First-principles data

compound & symmetry & system & method & remark & result \\
\hline
CaAu2GeS4 & I222 & - & LAK & - & CBM effective mass 0.34 m_e \\
VCo2 & Immm & - & DFT-r2SCAN & doubtful & density of states within about 0.2 eV of the Fermi energy 0.836 states/eV per atom; average electron speed at the Fermi level 3.408 10⁵ m/s; near-E$_F$ spin polarization -24.46 %; highest spin moment of any atom 1.557 μB \\
cubic aluminum vanadate (AlVO$_4$) & F-43m & -2% isotropic strain within the (001) plane & DFT (LDA) & without LO-TO splitting & ω$_{max}$(Γ) 1064 cm^-1 \\
hexagonal Sc$_3$Co & P6$_3$/mmc & - & DFT-PBEsol & - & mean atomic volume 18.5 Å3/atom \\